DFT results

In2Au3PdCa2 (space group P3m1), substitutional barium impurity at the calcium site (Ba_Ca) (14-fold site), sublattice concentration 1/8 | HSE12s | density of states within about 0.4 eV of the Fermi level 0.370 states/eV per atom